Calculated properties

| Compound | Symmetry | Method | Powder SHG coefficient [pm/V] | d_max for E(2ω) ∥ E(ω) [pm/V] | Miller δ [pm/V] |
|---|---|---|---|---|---|
| CuS2Sc | P3m1 | r2SCAN | 43.4 | 99.8 | 0.075 |